crystal & space group & case & method & result \\
\hline
InGaAlSb$_{3}$ & P3m1, No. 156 & +6.75% shear strain between [1-100] and [0001] & PBE & elastic strain energy 10.21 meV/atom; shear component of the stress tensor 1.546 GPa \\
rock-salt ScN & Fm-3m & -2.25% biaxial strain in the (001) plane, other dimensions held & PBEsol & elastic strain energy 21.10 meV/atom; average in-plane stress (tensile positive) -13.91 GPa \\